{"compound": "NbMoSe3S", "space_group": "P3m1", "method": "PBEsol", "remark": "doubtful: it includes the strain energy of another functional's geometry", "E_f [eV per atom]": -0.8}
{"compound": "BAl3As4", "space_group": "Amm2", "method": "PET-OMat-S+D3(BJ) (machine-learned potential)", "E_f [eV per atom]": -0.2}
{"compound": "TaMoSSe3", "space_group": "P3m1", "method": "LDA", "remark": "doubtful: it includes the strain energy of another functional's geometry", "E_f [eV per atom]": -0.9}
{"compound": "Mg2Cd", "space_group": "Fm-3m", "method": "PBE", "E_f [eV per atom]": 0.0}